| formula | system | method | remark | result |
|---|---|---|---|---|
| gaseous Ru(CH2CHCH2)2(cod) | cod: 1,5-cyclooctadiene | PBE0-D3(BJ) | - | shortest Ru–C(ligand) distance from the central Ru 2.168 Å; longest distance from the central Ru to a coordinated C 2.249 Å; q_IAO(Ru) of the central atom 0.79 e; Q_Bader(Ru), central atom 0.73 e |
| gaseous Ru(allyl)Br(CO)2⁻ | doublet, anion of: (allyl)bromodicarbonylruthenium | ωB97X-D3(BJ) | - | center-to-ligand d_min(Ru–C) 1.847 Å; maximum centre-to-ligand Ru–C distance 2.260 Å; interatomic distance d(Ru-Br) 2.600 Å; narrowest Br–Ru–C angle 91 degrees; largest ∠Br–Ru–C 152 degrees; Br-Ru-allyl angle 97 degrees |
| gaseous Ru(chd)(CO)⁻ | doublet, anion of: carbonyl(1,3-cyclohexadiene)ruthenium | ωB97X-D3(BJ) | - | center-to-ligand d_min(Ru–C) 1.832 Å; maximum centre-to-ligand Ru–C distance 2.172 Å; C-Ru-chd angle 132 degrees |
| gaseous RuCp(allyl)(CO)⁻ | doublet, rearranged, anion of: (allyl)(carbonyl)(cyclopentadienyl)ruthenium | ωB97X-D3(BJ) | the ion is at best metastable | shortest Ru–C interatomic distance 1.816 Å |
| gaseous Ru(allyl)I(CO)⁺ | doublet, cation of: (allyl)(carbonyl)iodoruthenium | ωB97X-D3(BJ) | - | center-to-ligand d_min(Ru–C) 1.836 Å; maximum centre-to-ligand Ru–C distance 2.233 Å; interatomic distance d(Ru-I) 2.476 Å; C-Ru-I bond angle 91 degrees; C-Ru-allyl angle 99 degrees; I-Ru-allyl angle 142 degrees |
| gaseous Ru(C4H6)(CO)2 | name: (butadiene)dicarbonylruthenium | ωB97X-D3(BJ) | - | center-to-ligand d_min(Ru–C) 1.892 Å; maximum centre-to-ligand Ru–C distance 2.209 Å; angle C-Ru-C 96 degrees; smallest C-Ru-C4H6 angle 124 degrees; largest C-Ru-C4H6 angle 125 degrees |
| gaseous RuCpEt(CO)⁻ | doublet, rearranged, anion of: carbonyl(cyclopentadienyl)(ethyl)ruthenium | ωB97X-D3(BJ) | - | shortest Ru–C interatomic distance 1.809 Å |
| gaseous Ru(C6H6)(cod)⁺ | doublet, cation of: (benzene)(1,5-cyclooctadiene)ruthenium | ωB97X-D3(BJ) | - | center-to-ligand d_min(Ru–C) 2.186 Å; maximum centre-to-ligand Ru–C distance 2.270 Å; C6H6-Ru-cod angle 163 degrees |
| gaseous RuCpEt(CO) | name: carbonyl(cyclopentadienyl)(ethyl)ruthenium | ωB97X-D3(BJ) | - | center-to-ligand d_min(Ru–C) 1.859 Å; maximum centre-to-ligand Ru–C distance 2.239 Å; angle C-Ru-C 91 degrees; narrowest C-Ru-Cp angle 128 degrees; maximum C–Ru–Cp_cent angle 129 degrees |
| gaseous Ru(allyl)(cod) | name: (allyl)(1,5-cyclooctadiene)ruthenium | ωB97X-D3(BJ) | - | center-to-ligand d_min(Ru–C) 2.144 Å; maximum centre-to-ligand Ru–C distance 2.175 Å; allyl-Ru-cod angle 178 degrees |
| gaseous Ru(EtCp)(dmpd) | name: (2,4-dimethylpentadienyl)(ethylcyclopentadienyl)ruthenium (DER) | ωB97X-D3(BJ) | - | center-to-ligand d_min(Ru–C) 2.133 Å; maximum centre-to-ligand Ru–C distance 2.207 Å; EtCp-Ru-dmpd angle 174 degrees |
| gaseous Ru(CO)2(PMe3) | name: dicarbonyl(trimethylphosphine)ruthenium | ωB97X-D3(BJ) | - | center-to-ligand d_min(Ru–C) 1.781 Å; maximum centre-to-ligand Ru–C distance 1.899 Å; interatomic distance d(Ru-P) 2.356 Å; angle C-Ru-C 89 degrees; narrowest C–Ru–P angle 87 degrees; largest ∠C–Ru–P 176 degrees |
| gaseous RuCpH(CO) | name: carbonyl(cyclopentadienyl)hydridoruthenium | ωB97X-D3(BJ) | - | center-to-ligand d_min(Ru–C) 1.864 Å; maximum centre-to-ligand Ru–C distance 2.270 Å; center-to-ligand Ru-H separation 1.604 Å; angle subtended at Ru by C and the cyclopentadienyl ring centre 129 degrees; C-Ru-H bond angle 86 degrees; Cg–Ru–H angle (Cg = Cp ring centroid) 123 degrees |
| gaseous Ru(PhEt)(cod)⁺ | doublet, cation of: (1,5-cyclooctadiene)(ethylbenzene)ruthenium | ωB97X-D3(BJ) | - | center-to-ligand d_min(Ru–C) 2.180 Å; maximum centre-to-ligand Ru–C distance 2.306 Å; PhEt-Ru-cod angle 164 degrees |
| gaseous Ru(CO)3(PH3)⁻ | doublet, anion of: tricarbonyl(phosphine)ruthenium | ωB97X-D3(BJ) | - | center-to-ligand d_min(Ru–C) 1.847 Å; maximum centre-to-ligand Ru–C distance 1.905 Å; interatomic distance d(Ru-P) 2.279 Å; smallest angle between two Ru–C bonds at the same Ru atom 97 degrees; max. bond angle C-Ru-C 125 degrees; narrowest C–Ru–P angle 98 degrees |
| gaseous Ru(EtCp)2 | - | PBE0-D3(BJ) | - | shortest Ru–C(ligand) distance from the central Ru 2.168 Å; longest distance from the central Ru to a coordinated C 2.179 Å; q_IAO(Ru) of the central atom 0.58 e; Q_Bader(Ru), central atom 0.61 e |
| gaseous RuCl2(CO)3 | - | PBE0-D3(BJ) | - | shortest Ru–C(ligand) distance from the central Ru 1.822 Å; longest distance from the central Ru to a coordinated C 1.912 Å; ruthenium-chlorine bond length (central atom to ligand atom) 2.313 Å; q_IAO(Ru) of the central atom 0.72 e; Q_Bader(Ru), central atom 1.07 e |
| gaseous RuCpEt(CO)2⁻ | doublet, anion of: dicarbonyl(cyclopentadienyl)(ethyl)ruthenium | ωB97X-D3(BJ) | - | center-to-ligand d_min(Ru–C) 1.804 Å; maximum centre-to-ligand Ru–C distance 2.400 Å; smallest angle between two Ru–C bonds at the same Ru atom 86 degrees; max. bond angle C-Ru-C 92 degrees; narrowest C-Ru-Cp angle 121 degrees; maximum C–Ru–Cp_cent angle 132 degrees |
| gaseous Ru(allyl)I⁺ | doublet, cation of: (allyl)iodoruthenium | ωB97X-D3(BJ) | a ground state's spin is unsure | center-to-ligand d_min(Ru–C) 2.073 Å; maximum centre-to-ligand Ru–C distance 2.109 Å; interatomic distance d(Ru-I) 2.436 Å; I-Ru-allyl angle 105 degrees |
| gaseous Ru(cod) | name: (1,5-cyclooctadiene)ruthenium | ωB97X-D3(BJ) | - | center-to-ligand d_min(Ru–C) 2.018 Å; maximum centre-to-ligand Ru–C distance 2.035 Å |
| gaseous Ru(CO)3(PF3) | name: tricarbonyl(trifluorophosphine)ruthenium | ωB97X-D3(BJ) | - | center-to-ligand d_min(Ru–C) 1.907 Å; maximum centre-to-ligand Ru–C distance 1.946 Å; interatomic distance d(Ru-P) 2.172 Å; smallest angle between two Ru–C bonds at the same Ru atom 92 degrees; max. bond angle C-Ru-C 174 degrees; narrowest C–Ru–P angle 91 degrees |
| gaseous RuCpH(CO)2 | name: dicarbonyl(cyclopentadienyl)hydridoruthenium | ωB97X-D3(BJ) | - | center-to-ligand d_min(Ru–C) 1.868 Å; maximum centre-to-ligand Ru–C distance 2.261 Å; center-to-ligand Ru-H separation 1.587 Å; angle C-Ru-C 92 degrees; angle subtended at Ru by C and the cyclopentadienyl ring centre 130 degrees; C-Ru-H bond angle 84 degrees |
| gaseous Ru(PhEt) | name: (ethylbenzene)ruthenium | ωB97X-D3(BJ) | - | center-to-ligand d_min(Ru–C) 2.220 Å; maximum centre-to-ligand Ru–C distance 2.247 Å |
| gaseous RuCp(dmpd) | dmpd: 2,4-dimethylpentadienyl | PBE0-D3(BJ) | - | shortest centre–ligand Ru–C bond length 2.146 Å; r_max(Ru–C), central atom to ligand 2.238 Å; q_IAO of the central Ru 0.66 e; net atomic charge of the central ruthenium atom by Bader partitioning 0.68 e |
| gaseous Ru(C4H6)(CO)3⁺ | doublet, cation of: (butadiene)tricarbonylruthenium | ωB97X-D3(BJ) | - | center-to-ligand d_min(Ru–C) 1.946 Å; maximum centre-to-ligand Ru–C distance 2.289 Å; angle C-Ru-C 94 degrees; smallest C-Ru-C4H6 angle 104 degrees; largest C-Ru-C4H6 angle 130 degrees |
| gaseous Ru(C4H6)(CO)⁺ | doublet, cation of: (butadiene)(carbonyl)ruthenium | ωB97X-D3(BJ) | - | center-to-ligand d_min(Ru–C) 1.970 Å; maximum centre-to-ligand Ru–C distance 2.258 Å; C-Ru-C4H6 angle 132 degrees |
| gaseous Ru(CO)(CNMe)⁺ | doublet, cation of: carbonyl(methyl isocyanide)ruthenium | ωB97X-D3(BJ) | - | center-to-ligand d_min(Ru–C) 1.843 Å; maximum centre-to-ligand Ru–C distance 1.915 Å; angle C-Ru-C 88 degrees |
| gaseous Ru(allyl)2(CO)2 | - | PBE0-D3(BJ) | - | shortest centre–ligand Ru–C bond length 1.885 Å; r_max(Ru–C), central atom to ligand 2.265 Å; q_IAO of the central Ru 0.67 e; net atomic charge of the central ruthenium atom by Bader partitioning 0.76 e |
| gaseous Ru(chd)(CO)3 | chd: 1,3-cyclohexadiene | PBE0-D3(BJ) | - | shortest Ru–C(ligand) distance from the central Ru 1.915 Å; longest distance from the central Ru to a coordinated C 2.203 Å; q_IAO(Ru) of the central atom 0.64 e; Q_Bader(Ru), central atom 0.76 e |
| gaseous Ru(CO)2(PH3) | name: dicarbonyl(phosphine)ruthenium | ωB97X-D3(BJ) | - | center-to-ligand d_min(Ru–C) 1.785 Å; maximum centre-to-ligand Ru–C distance 1.893 Å; interatomic distance d(Ru-P) 2.344 Å; angle C-Ru-C 87 degrees; narrowest C–Ru–P angle 87 degrees; largest ∠C–Ru–P 174 degrees |
| gaseous Ru(CO)4(SMe2) | name: tetracarbonyl(dimethyl sulfide)ruthenium | ωB97X-D3(BJ) | - | center-to-ligand d_min(Ru–C) 1.896 Å; maximum centre-to-ligand Ru–C distance 1.941 Å; interatomic distance d(Ru-S) 2.402 Å; smallest angle between two Ru–C bonds at the same Ru atom 91 degrees; max. bond angle C-Ru-C 122 degrees; narrowest C–Ru–S angle 88 degrees |
| gaseous Ru(allyl)⁻ | singlet, anion of: (allyl)ruthenium | ωB97X-D3(BJ) | a ground state's spin is unsure; lacks the spin-orbit correction | center-to-ligand d_min(Ru–C) 2.022 Å; maximum centre-to-ligand Ru–C distance 2.073 Å |